DFT results

Calculations on WAs (Cmcm) (-1.5% biaxial strain in the (001) plane) with DFT (r2SCAN) yield a longest distance from As to its first shell of neighbours of 2.890 Å and a strain normal to the (001) plane of 1.631 %. Calculations on Co2N (Pbcn) with MACE-MPA-0 (machine-learned potential) yield an energy of formation of 0.05 eV/atom.